PBEsol predicts that the (1 3 1) Pt4CuAl surface in Cmmm has a work function Φ of 5.41 eV.
r²SCAN predicts that the (0001) InHf4S8 surface in R-3m has a work function Φ of 5.21 eV.
r²SCAN predicts that the (01-14) Sc3NiPt2 surface in P-3m1 (spin-restricted) has a work function Φ of 3.42 eV.
r²SCAN predicts that the (010) surface of MgPd4 in Cmmm has a work function Φ of 4.94 eV.
When TiSi2 (Fddd) is measured, the work function is 3.95 eV. r²SCAN gives the (010) surface of C49 TiSi2 in Cmcm a work function Φ of 4.18 eV.
r²SCAN predicts that the (0 1 0) Zr2AuN surface in Cmcm has a work function Φ of 4.62 eV.
r2SCAN+D4 predicts that the (0001) 1T-silicon ditelluride surface has a work function Φ of 5.04 eV.
r²SCAN gives the (01-12) Nb2Al2C surface in P-3m1 a work function Φ of 4.14 eV.